Simulation summary

Calculations on As_Se in zinc-blende ZnSe (space group No. 216) (in the q = -1 charge state) with r2SCAN meta-GGA yield a displacement of As from the lattice site of 0.01 Å.